We ran r²SCAN on Pd6GaGe (I-42m, no. 121) and found that its average net Bader charge per Pd atom is -0.21 e, its average net Bader charge per Ga atom is 0.70 e and its average net Bader charge per Ge atom is 0.58 e. We ran r2SCAN+rVV10 on C6H4N2S4 (P21/c, no. 14) and found that its average net Bader charge per C atom is 0.01 e, its average net Bader charge per H atom is 0.14 e, its average net Bader charge per N atom is -0.83 e and its average net Bader charge per S atom is 0.26 e. We ran r2SCAN+U on MgNi4O5(O2)2 (P2/c, no. 13) and found that its hole effective mass at 16° from the c* axis is 0.39 mₑ, its hole effective mass mh* at 16° from [100] is 3.1 mₑ and its hole effective mass along b is 13 mₑ. When Nb2MoO8 (P1) is calculated with r²SCAN, the me* (11° from a*) is 0.91 mₑ, the effective mass of electrons at an angle of 10° to the crystallographic b axis is 1.7 mₑ and the electron effective mass along a direction 11° from [001] is 2.5 mₑ.